ωB97M-V/SMD//B3LYP-D4 with no outer waters run on [Ta(H₃SiO₄)₂(OH)₄]⁻ anion in water, octahedral, singlet, ligand bound by 2 O, protonated at O ×6; ligand, in any protonation state: silicate finished: lowest Wiberg bond order from Ta to the ligand's O = 0.69, highest Ta–O Wiberg bond index to the ligand = 0.70, minimum Ta–OH Wiberg bond order = 0.68, largest Ta–hydroxide Wiberg bond order = 0.85